[r²SCAN+rVV10//rev-vdW-DF2] dissociation of adsorbed CH3 into adsorbed CH2 and H on Rh(111) with 7.9 preadsorbed CH3 per nm², 1.01 nm² of surface per periodic cell (remark: not checked against measurements; the layer rearranges into a higher form than its reference, and a lower one may exist; the search may have missed a lower arrangement of the layer; the slab's lower magnetic state isn't used): ΔE_rxn (species adsorbed separately) = 0.13 eV
[rev-vdW-DF2//r²SCAN+rVV10] otherwise bare Si(001)-(2×1), reaction SH* → S* + H* (decomposition of an adsorbed fragment; the group's H moves to a surface Si atom that is two bonds from its site, and its S atom bonds to a surface Si atom that is two bonds from its site) at the two atoms of one dimer (Si-SH and Si-H), cell cross-section 2.36 nm² parallel to the surface (remark: not checked against measurements; its electronic state is in doubt): reaction energy (ΔE_rxn) = -0.17 eV